## Pt2Ge (space group Pnma), on the lattice of Co2Ge
DFT (PBEsol) results
electronic density of states near the Fermi level (within about 0.4 eV): 0.321 states/eV per atom

## NbSiC2 (space group P3m1, trigonal), -1.2% [0001] uniaxial strain
DFT (PBEsol) results
electronic density of states near the Fermi level (within about 0.4 eV): 0.218 states/eV per atom
elastic strain energy: 2.145 meV per atom
applied uniaxial stress (σ > 0 for tension): -4.471 GPa

## vanadium diselenide (space group P-3m1, trigonal), shear strain of +6.75% between the [11-20] and [1-100] directions
r2SCAN meta-GGA results
electronic density of states near the Fermi level (within about 0.4 eV): 0.468 states/eV per atom
largest local spin magnetic moment μ_spin: 1.259 Bohr magnetons

## CuO (space group Cmc21)
DFT (PBE) results
electronic density of states near the Fermi level (within about 0.4 eV): 1.115 states/eV per atom

## Sn2Re2S7Se (space group P3m1, trigonal)
SCAN results
electronic density of states near the Fermi level (within about 0.4 eV): 0.297 states/eV per atom

## Pb3HfNb2O9 (space group Cmmm, orthorhombic), ε_biax = +1.2% in the (001) plane
DFT (PBE) results
electronic density of states near the Fermi level (within about 0.4 eV): 0.308 states/eV per atom
direction-averaged in-plane stress σip (positive for tension): 3.789 GPa

## Nb6SiC2N3 (space group Amm2, orthorhombic)
DFT (PBE) results
electronic density of states near the Fermi level (within about 0.4 eV): 0.522 states/eV per atom

## CrMnPGe (space group Cm, monoclinic), -3% [100] uniaxial strain
LAK results
remark: doubtful
electronic density of states near the Fermi level (within about 0.4 eV): 0.432 states/eV per atom
largest local spin magnetic moment μ_spin: 2.620 Bohr magnetons

## InNaO (space group P4/mmm, tetragonal)
DFT (PBEsol) results
electronic density of states near the Fermi level (within about 0.4 eV): 0.230 states/eV per atom

## Ni7Al2Ga2 (space group P-6m2, hexagonal)
DFT (PBE) results
electronic density of states near the Fermi level (within about 0.4 eV): 0.644 states/eV per atom

## Pt2Pd2GeSi (space group Cm), +2.4% uniaxial strain along [010]
rev-vdW-DF2 results
electronic density of states near the Fermi level (within about 0.4 eV): 0.351 states/eV per atom

## L12 Pt3Mn (space group Pm-3m), spins ferromagnetic
DFT (PBEsol) results
electronic density of states near the Fermi level (within about 0.4 eV): 0.798 states/eV per atom
degree of spin polarisation around EF: 35.24 %
largest local spin magnetic moment μ_spin: 3.705 Bohr magnetons
experimental value: Pt3Mn (Cu3Au type, Pm-3m): ordered moment = 3.6 μB (for Mn, 77 K, atomically ordered)

## FeB-type titanium monoboride
PW91 results
electronic density of states near the Fermi level (within about 0.4 eV): 0.555 states/eV per atom

## MnFeNi6 (space group Cmmm, orthorhombic)
DFT (PBE) results
electronic density of states near the Fermi level (within about 0.4 eV): 0.811 states/eV per atom
degree of spin polarisation around EF: -20.35 %
largest local spin magnetic moment μ_spin: 3.212 Bohr magnetons

## CsPd2F5 (space group Imma, orthorhombic)
DFT (PBE) results
electronic density of states near the Fermi level (within about 0.4 eV): 0.553 states/eV per atom

## HfTa3Si8 (space group Amm2, orthorhombic)
optB88-vdW results
electronic density of states near the Fermi level (within about 0.4 eV): 0.420 states/eV per atom